| crystal | symmetry | case | method | remark | result |
|---|---|---|---|---|---|
| rhombohedral yttrium oxyfluoride | R3̄m | Gd on the Y site | DFT-HSE06 | this charge state isn't settled | distance between Gd and its nearest neighbor O in the -1 charge state 2.30 Å; Gd dopant offset from the lattice site at q = -1 0.06 Å; distance between Gd and its nearest neighbor O in the -2 charge state 2.29 Å; Gd dopant offset from the lattice site at q = -2 0.13 Å |
| non-crystalline SiO₂ with 4.1 surface OH groups per square nanometer | - | RuO4 adsorbed on a full inhibitor layer of 2,2,6,6-tetramethyl-3,5-heptanedione (enol) (bound by Hthd + OH* → C11H19O2* + H2O; 1.4 per nm²), 1.45 nm² supercell, gas pressure 10 Pa | transition-state theory on rev-vdW-DF2//r2SCAN+rVV10 | not checked against measurements; one patch of a glass that a learned potential made; the reference layer relaxed to a lower form; the slab has a lower form; with estimated vibrations | log10 of the equilibrium fractional coverage of the molecular (non-dissociated) precursor state at 250 °C, ignoring its reactions -9.0 |
| amorphous InGaO_x (In/Ga = 3/1) | - | O atom (bonded to 2 In and 1 Ga; to 3 In and 1 Ga without the defect; 2.05 Å from the defect) at an O vacancy (charge 0; the missing O was bonded to 4 In; nearest metals In at 1.9 Å, In at 2.1 Å, In at 2.3 Å, In at 3.0 Å and Ga at 3.2 Å) | HSE06 on r2SCAN geometries | such values missed their lab check; a learned potential made the glass; it may ionize in a larger cell | NQCC C_Q for ¹⁷O 3.53 MHz |
| a regular Al-O bond near the interface of amorphous ZrO2 on amorphous Al2O3 | - | 1.0 Å into the amorphous Al2O3 from interface 1, total charge 0, reaction: Al-O + H2 → Al-H + H-O | HISS | one path at one site in one model; not checked against measurements | activation energy of the forward reaction 0.23 eV; reverse barrier 0.35 eV; energy difference between final and initial states, E_f − Ei -0.12 eV |
| CH₃CHCH* ⟶ CH₃CCH* + H* at the Si-terminated (011) facet of IrSi (lattice constants b < a < c) | - | - | rev-vdW-DF2 | - | d(C–H) at the transition state for the bond being cleaved 1.62 Å; rigid-slab imaginary frequency at the first-order saddle point, given as a positive number 596 cm^-1; net adsorbate charge at the transition state from Bader analysis -1.32 e; ZPVE correction to the forward barrier height -0.15 eV |
| SiCl₂I₂* dissociation to SiClI₂* + Cl* over the hexagonal MoSi₂(101̄1) surface with Si termination | - | - | harmonic transition-state theory on r2SCAN+rVV10//rev-vdW-DF2 | the same calculation in rev-vdW-DF2 missed its lab check on barriers; an earlier saddle may be higher | log10(k1/s⁻¹), forward step, T = 200 °C 7.9; log10(k1/s⁻¹), forward step, T = 300 °C 8.8; log10(k1/s⁻¹), forward step, T = 400 °C 9.5; log10 of the reaction probability per incident gas molecule at 300 °C -3.2 |
| an isolated pair of neutral B and V atoms | - | lowest electronic state found, spin-unrestricted | scalar-relativistic CCSD(T) | unlike r2SCAN's | excess of α over β electrons at an interatomic distance of 1.3 Å 0.00; excess of α over β electrons at an interatomic distance of 1.4 Å 0.00 |
| (Al, Nb) co-doped SrTiO₃ perovskite (1 Al and 1 Nb on Ti sites per 4 f.u.) | - | most stable configuration found, cell and ions fully relaxed, P4/m symmetry | DFT-PBEsol | not checked against measurements | frequency of the lowest optical mode at Γ in the 20-atom cell without LO-TO splitting 77 cm^-1; maximum zone-center optical frequency ω_max for the 20-atom cell excluding LO-TO splitting 834 cm^-1 |
| amorphous InGaZnO_x (In/Ga/Zn molar ratio 2/1/2) | - | In atom (neighbours O at 2.05, 2.11, 2.16 and 2.19 Å; H at 1.87 Å; nearest metal Zn at 3.07 Å; 1.87 Å from the defect) at an O vacancy holding two H (charge 0; as two H on metals; the missing O was bonded to 3 In and 1 Ga; nearest metals Ga at 1.9 Å, In at 2.3 Å, In at 2.6 Å, In at 2.6 Å and Ga at 3.3 Å) | LAK ΔSCF on r2SCAN geometries | not checked against measurements; a learned potential made the glass | core-electron binding energy shift ΔCEBE of In 3d from the In mean in the defect-free film -0.15 eV |
| amorphous InGaO_x (In/Ga = 1/5) | - | O vacancy (charge +1; the missing O was bonded to 3 Ga; nearest metals Ga at 1.8 Å, Ga at 2.2 Å, Ga at 2.4 Å, Ga at 3.4 Å and Ga at 3.5 Å) | DFT-r2SCAN | not checked against measurements; a learned potential made the glass; this form is never the stable one in HSE06 | rms width of the whole ESR spectrum from In, Ga and H hyperfine coupling 51.5 mT; standard deviation of the complete electron paramagnetic resonance line shape from hyperfine coupling to all indium, gallium and hydrogen nuclei but the single largest contributor 27.3 mT; PR_spin (fraction of cell, ≈180 atoms) 0.043 |
| Ca and Hf co-doped wurtzite AlN (4.17% and 4.17% of cation sites, respectively) | - | fully relaxed, single Al₄₄Ca₂Hf₂N₄₈ SQS | r2SCAN+rVV10 | - | mean Z*⊥(Al), perpendicular to c 2.55 e; mean Born effective charge of aluminum parallel to the c axis 2.71 e; mean Z*⊥(Ca), perpendicular to c 2.16 e; mean Born effective charge of calcium parallel to the c axis 2.22 e; mean Z*⊥(Hf), perpendicular to c 3.45 e; mean Born effective charge of hafnium parallel to the c axis 4.00 e |
| gaseous OsOCl4 | - | name: tetrachlorooxoosmium | PBE0-D3(BJ)//ωB97X-D3(BJ) | not checked against measurements | ionization energy without geometry relaxation 10.15 eV; adiabatic ionisation potential (AIP) 10.07 eV; electron affinity at the fixed neutral geometry 3.25 eV; adiabatic electron affinity EA_ad 3.78 eV; vertical detachment energy of the anion 4.16 eV |